## loss of neutral OH from TeO(OH)2⁻ to form TeO(OH)⁻ in the gas phase
ωB97M-V//ωB97X-D3(BJ) results
remark: not checked against measurements
energy change on dissociation at 0 K: 2.64 eV

## non-crystalline In-Ga oxide of metal composition In:Ga = 3:1, O atom (of those within 4 Å) whose 1s level changes most at an O vacancy (charge +2)
r2SCAN with a full core hole results
remark: such values missed their lab check; a learned potential made the glass; some sites include a lasting rearrangement of the glass
standard deviation (1σ) of the O K-edge absorption centroid shift over 16 sites: 0.26 eV
first-moment (centroid) shift ΔE of the O K-edge absorption versus the same atom in the defect-free host, mean for the 5 sites coordinated to 2 In and 1 Ga: -0.08 eV
first-moment (centroid) shift ΔE of the O K-edge absorption versus the same atom in the defect-free host, mean for the 4 sites coordinated to 3 In and 1 Ga: -0.14 eV
shift of the centroid of the O K-edge absorption (relative to the same atom without the defect, mean over the 4 sites where it's bonded to 4 In): -0.12 eV

## a-SiO2 with an OH site density of 4.1 sites/nm², reaction FC6H4NH2 → C6H5FN* + H* (by N-H scission, opening one of the surface's Si-O bonds), 1.45 nm² cell
rev-vdW-DF2//r2SCAN+rVV10 results
remark: not checked against measurements; one patch of a glass that a learned potential made; the slab has a lower form
ΔE, separated reactants → adsorbed products, annealed surface: -0.31 eV

## CH2C(C)C(C)CH/Ru(10-11)
rev-vdW-DF2 results
total net Bader charge summed over the adsorbate atoms: -1.55 e
adsorption-induced work function shift Δφ for a surface area of 0.93 nm² per adsorbate: -0.33 eV
harmonic ν_max of the adsorbate: 3032 1/cm

## amorphous Hf2Si2O5N2, reaction Hf-N + HF → Hf-F + H-N of one molecule with one Hf-N bond, at one 2.22 Å bond picked as typical, with the attacked Hf bonded to 3 O and 4 N, and the leaving N to 4 Hf at angles of 94°, 112° and 113° to the bond
PBE0-D3(BJ) on r2SCAN+rVV10 geometries results
remark: a learned potential made the glass
computed E_g (Γ point, unreacted cell without the molecule): 4.85 eV

## isolated neutral Cl–Se atom pair, lowest electronic state found, relative to the separate atoms
scalar-relativistic ωB97M-V results
remark: not checked against measurements
pair potential V(r) at r = 1.1 Å: 67.93 eV
pair potential V(r) at r = 1.2 Å: 42.89 eV
pair potential V(r) at r = 1.3 Å: 26.14 eV
pair potential V(r) at r = 1.4 Å: 15.12 eV
pair potential V(r) at r = 1.5 Å: 7.988 eV
pair potential V(r) at r = 1.6 Å: 3.431 eV

## AlMe2Cl adsorbed on bare θ-TaN(0001), ending in Ta, coverage 1.12 per nm², intact
r2SCAN+rVV10 results
remark: the surface is metastable, as it has a lower form; at best metastable, as a reacted form is lower in r2SCAN+rVV10
E_def,surf: 0.19 eV
adsorbate distortion energy: 0.58 eV
ΔE_int of the deformed adsorbate and slab: -3.41 eV
adsorption energy contribution from nonlocal vdW correlation: -0.55 eV

## amorphous InGaZnO4 with 6.9 OH per nm², reaction O-[C3H9Si]* + MoO2Cl2 → O-MoO2Cl* + [C3H9Si]Cl at a full inhibitor layer of (dimethylamino)trimethylsilane (bound by SiMe3(NMe2) + H* → SiC3H9* + C2H7N; 3.4 per nm²), 1.16 nm² cell, gas at 10 Pa
transition-state theory on rev-vdW-DF2//r2SCAN+rVV10 results
remark: not checked against measurements; one patch of a glass that a learned potential made; the slab has a lower form; with estimated vibrations
Arrhenius activation energy of the reaction from the adsorbed state at 400 °C: 2.07 eV
decadic logarithm of the rate coefficient in s⁻¹ for reaction out of the adsorbed state at 400 °C: -5.2
log10 of the reverse rate constant in s⁻¹ at 400 °C: 10.3
lg of the reactive collision probability at the surface at 400 °C: -20.7

## CH2CH/Cu(111)
rev-vdW-DF2 results
total net Bader charge summed over the adsorbate atoms: -0.39 e
adsorption-induced work function shift Δφ for a surface area of 0.9 nm² per adsorbate: -0.41 eV
harmonic ν_max of the adsorbate: 3056 1/cm

## the aqueous cleavage of the Si-O bond of Si(CH3)2-O in the ring Si(CH3)2O(SiH2O)2 (a cluster model of a low-k organosilicate) by water (helped by H3PO4), 3 further explicit waters, etchant at 1 mol/L, direct path with no adduct
ωB97M-V/SMD//B3LYP-D4 results
remark: this method missed its lab check
electronic energy of the reactant complex relative to the isolated reactants: -37.9 kJ mol⁻¹
electronic energy of the transition state relative to the separated reactants (Si-O forms, Si-O breaks and 2 H transfers): 33.4 kJ/mol
ΔE_elec of the product complex vs. separated reactants: -41.0 kJ mol⁻¹

## non-crystalline In-Ga oxide of metal composition In:Ga = 1:5, O atom (bonded to 2 In and 2 Ga; 3.97 Å from the defect) at interstitial H (charge -1; as H on metal; nearest metals Ga at 1.7 Å, In at 2.3 Å, Ga at 2.5 Å, In at 2.8 Å and In at 3.1 Å)
DFT (r2SCAN) results
remark: such values missed their lab check; a learned potential made the glass; usually not the lowest form at this charge
electric quadrupole coupling constant C_Q of the O-17 nucleus: -3.00 MHz
electric-field-gradient (EFG) asymmetry η: 0.86

## adsorbate-free Ir(111), F atom (bonded to Ir of the surface; one of 2 alike) of reacted F2 (split into 2 × F (on Ir)), coverage 0.98 per nm²
RPBE ΔSCF on r2SCAN+rVV10 geometries results
remark: its lab check passed, but had no case like this; other products may be lower
binding energy E_b of the fluorine 1s level with respect to the Fermi energy after calibration to one experimental line: 681.87 eV

## an O vacancy near the interface of SiO2 on the polar faces of GaN, 0.7 Å into the amorphous SiO2 from interface 1, the Ga face, (0001), of GaN against SiO2, total charge 0, reaction: the O vacancy + H2 → 2 H on its cations
HSE06 + transition-state theory with a kT/h prefactor results
remark: one path at one site in one model; not checked against measurements
base-10 logarithm of the zero-point-corrected forward rate in s⁻¹ at 125 °C: 8.2
base-10 logarithm of the zero-point-corrected forward rate in s⁻¹ at 400 °C: 10.4
log10(k_rev/s⁻¹) with zero-point energy correction at 125 °C: -8.1
log10(k_rev/s⁻¹) with zero-point energy correction at 400 °C: 0.7

## an O vacancy in amorphous In-Ga-Zn oxide (In:Ga:Zn = 1:3:6), mean over sites
hybrid DFT (HSE06) results
remark: a learned potential made the glass; probably too shallow; leaves out levels buried in the valence band, so may be too shallow; some of its traps are shallow in r2SCAN, and may ionise in a larger cell
filled KS defect level referenced to the conduction-band minimum, charge 0: -1.70 eV

## clean Si(001)-2×1, with one P atom in the nearest like top site that isn't bonded to the site, reaction GeH4(g) → GeH3* + H* (dissociative adsorption) at the two atoms of one dimer (bare Si and bare Si), 2.36 nm² cell
r2SCAN+rVV10 results
transition-state interatomic distance of the Ge–Si bond made in the reaction: 2.99 angstrom
transition-state interatomic distance of the H–Si bond made in the reaction: 1.59 angstrom
d(Ge–H) at the TS (bond cleaved): 1.82 angstrom
lower limit of the transition-state imaginary frequency: 231 1/cm

## baddeleyite-type HfO2, ruthenium in an interstitial position (Ru_i), charge -1, spin 1/2, about C1 symmetry, nucleus: Hf with 7 O at 2.04 to 2.24 Å, 4.48 Å from the atom with the most spin
hybrid DFT (HSE06) results
remark: hardly checked against measurements for such a metal; this charge is never the stable one; the isotropic part lacks core polarization
smallest-magnitude principal value of the ¹⁷⁷Hf hyperfine tensor: 19.9 MHz
intermediate-magnitude principal value of the ¹⁷⁷Hf hyperfine tensor: 20.1 MHz
¹⁷⁷Hf principal hyperfine coupling constant (largest in magnitude): 25.4 MHz